Computed values

r²SCAN run on CaRh₂Ga₂ (space group Fddd) finished: density = 6.67 g/cc, E_hull (compound itself excluded from the hull) = 22 meV per atom, cohesive energy (E_coh) = 4.48 eV atom⁻¹, DOS at EF = 0.08 per eV per atom
r²SCAN run on ordered Ta₀.₈Nb₀.₂Re (space group Pm) finished: V/N = 16.5 Å³/atom
r²SCAN+rVV10 run on CsLi2TlTiO4 (space group Pbam) finished: magnetization M = 0.00 μB/atom
r²SCAN, over all directions run on delafossite LaCuO₂ (space group R-3m) finished: electron effective mass m* = 0.80 m_e
HSE run on CaMg₃S₄ (space group R-3m) finished: calculated smallest valence-to-conduction band separation at the same k-point = 4.53 eV
r²SCAN run on Pb₂ZrO₄ (space group P4₂/mbc) finished: mean surface energy of the equilibrium morphology = 0.47 J/m², surface area fraction of the dominant form on the equilibrium crystal shape = 35 %, Wulff shape flatness = 1, elongation of the Wulff shape = 2.4, sphericity of the equilibrium crystal shape = 0.85, ΔEf (5 nm particle) = -2.217 eV atom⁻¹
r²SCAN+rVV10 run on MgHg₄SeS₄ (space group P2₁) finished: magnetization M = 0.00 μB/atom
RPA, on RPBE's structures run on Ta₄Rh₃(11-21) (space group P6/mmm) finished: RPA adsorption energy of H = -0.92 eV